- HfZrO4 (hafnium zirconium oxide) (space group Pc), Ga replacing Hf (Ga_Hf), polar orthorhombic phase, Hf and Zr in alternate (001) planes, charge -2, spin 1/2, about C1 symmetry, nucleus: O with 1 Ga at 1.99 Å and 2 Zr at 2.01 to 2.13 Å, 1.99 Å from the atom with the most spin: DD-PBE0 on HSE06 geometries (remark: this charge is never the stable one) ¹⁷O A_iso -36.8 MHz, ¹⁷O axial hyperfine parameter b with A∥ = a + 2b -4.85 MHz, ¹⁷O NQCC -2.52 MHz, site spin magnetisation (Voronoi-cell integration) 0.035 electrons
- NbO2 (niobium oxide) (space group I41/a): optB88-vdW//rev-vdW-DF2 (remark: not checked against measurements) harmonic-phonon reaction free energy for formation from solid Nb and O2 gas (200 °C, 1 bar) -2.496 eV per atom, harmonic-phonon reaction free energy for formation from solid Nb and O2 gas (300 °C, 1 bar) -2.434 eV per atom, harmonic-phonon reaction free energy for formation from solid Nb and O2 gas (400 °C, 1 bar) -2.371 eV per atom
- adsorbed Pd cluster of size n = 5 on Ru(0001), lowest form found, unreacted with the surface: RPBE (remark: the same calculation in r2SCAN+rVV10 missed its lab check; a larger cell may hold a lower, longer shape) energy to remove one atom from the cluster as an isolated adatom 0.33 eV
- breakdown of Ti(NH3)I4 already adsorbed on N/Ti-terminated TiN(100) into TiI4* and NH3*: RPBE//rev-vdW-DF2 (remark: no saddle, and the path may rise further; the top lies below the separated reactants or products) proposed-path barrier height above the adsorbed initial state 0.32 eV
- tetragonal MgF2, In replacing Mg (In_Mg): HSE06 (remark: a charge may not be stable; this method missed its lab check on levels) PL FWHM (300 K, hole capture, initial charge 0) 0.92 eV
- gas-phase dissociative ionization e⁻ + ZnH(OMe) → Zn(OMe)⁺ + H + 2 e⁻: PBE0-D3(BJ)//ωB97X-D3(BJ) (remark: not checked against measurements) thermodynamic energy threshold E_thr at 0 K 11.72 eV
- bare W(110) surface, surface W atom (bonded to H and 10 W, and to Si of the adsorbate; 0.1 Å above the adsorbate-free surface's top heavy atom) beside reacted SiH(NMe2)3 (split into C6H18N3Si (on W) and H (on W)), coverage 0.88 per nm²: r2SCAN ΔSCF on r2SCAN+rVV10 geometries (remark: its lab check passed, but had no case like this; other products may be lower) BE(W 4f7/2) relative to the Fermi edge with single-line experimental calibration 31.08 eV, W 4f7/2 binding energy shift relative to the substrate peak -0.31 eV, W 4f7/2 CLS in the initial-state approximation, relative to the substrate peak -0.29 eV, final-state component of the W 4f7/2 CLS (referenced to the substrate line) -0.02 eV
- ScNiSi3 (scandium nickel silicide) (space group Cmmm), r2SCAN structure, axes c < a < b: HSE06 specific Sharvin conductance, (111) plane 0.443 ×10¹⁵ S/m²
- gas-phase reaction [BaMe2]2 → 2 BaMe2: ωB97M-V//PBE0-D3(BJ) (remark: not checked against measurements) enthalpy of dissociation at 298 K 208.5 kJ/mol, G(products) − G(reactants) at 298 K and 1 bar 143 kJ/mol, G(products) − G(reactants) at 500 K and 1 bar 101 kJ/mol, G(products) − G(reactants) at 700 K and 1 bar 60 kJ/mol
- intermetallic BaCuSn2 (space group Cmcm), r2SCAN structure, axes c < a < b: HSE06 + Boltzmann transport with a constant mean free path (remark: the same calculation in r2SCAN missed its lab check; so anisotropic that a polycrystal's value can lie far from the mean) 295 K ordinary Hall coeff. (low field, B along a, − for electrons, + for holes) 5.31 ×10⁻¹⁰ m³/C, ordinary R_H (B ∥ b, B → 0, 295 K) -0.061 ×10⁻¹⁰ m³/C, low-field ordinary Hall coefficient R_H at 295 K for B ∥ c -1.39 ×10⁻¹⁰ m³/C, ordinary R_H at 295 K (low-field limit, directional average, negative if electron-like) 1.28 ×10⁻¹⁰ m³/C
- gas-phase dissociative electron attachment e⁻ + Si(tBu)Cl3 → Si(tBu)Cl2 + Cl⁻: PBE0-D3(BJ)//ωB97X-D3(BJ) (remark: not checked against measurements) thermodynamic energy threshold E_thr at 0 K 1.16 eV
- wurtzite GaN(0001) film sandwiched between two Pd(111) electrodes under short-circuit boundary conditions, 8 cation planes thick, fcc Pd strained to fit the film, abrupt single-domain model: PBEsol on r2SCAN+rVV10 geometries (remark: the same calculation in HSE06 missed its lab check; in GaN, electron barriers came out too high and hole barriers too low) electron injection barrier at the electrode from which the polarization points away 1.25 eV, n-type Schottky barrier with polarisation pointing towards the interface 1.03 eV, p-type SBH (polarization away from the interface) 0.67 eV, hole barrier height for polarization directed toward the interface 0.89 eV
- bimolecular oxidative-addition reaction between Ru(C6H6)(g) and CH3CH2I(g) producing Ru(C2H5)(C6H6)I(g): ωB97X-D3(BJ) second reactant's reacting C–I bond length 2.13 Å, Mayer bond index for the C-I bond that reacts in the second reactant 1.03, C Hirshfeld charge (reaction site, second reactant) -0.08 e
- AlN (aluminum nitride) (space group F-43m), substitutional S on the N site at the (111) intrinsic stacking fault, charge +1: r2SCAN (VASP) (remark: not checked against measurements; uncertain by about 0.02 eV from the potential step across the fault) dopant segregation energy at the site closest to the fault plane, taken from the side of the polar fault with the lower dopant energy, negative values meaning segregation is favored 0.507 eV, dopant segregation energy at the most favorable site near the fault, taken from the side of the polar fault with the lower dopant energy, negative values meaning segregation is favored -0.078 eV
- a-Si3N4 surface bearing 4.3 NH2 groups and 4.3 NH groups per nm², reaction BuSH → SBu* + H* (by S-H scission, opening one of the surface's Si-N bonds; BuSH = butanethiol), 1.16 nm² cell: rev-vdW-DF2//r2SCAN+rVV10 (remark: r2SCAN+rVV10 missed its lab check on barriers; its edge-sharing tetrahedra may be unusually reactive; one patch of a glass that a learned potential made; the slab has a lower form) reaction barrier from the adsorbed state 0.71 eV, ΔE_TS (vs. separated reactants) 0.00 eV
- wurtzite InN (space group P63mc), H replacing N (H_N), charge +2: r2SCAN + T-matrix (remark: not checked against measurements; the defect's scattering is probably a little low; a weak resonance can come from the cell's size; rough, as an atom is too loosely held to be harmonic) resonant frequency of phonon–defect scattering 1.4 THz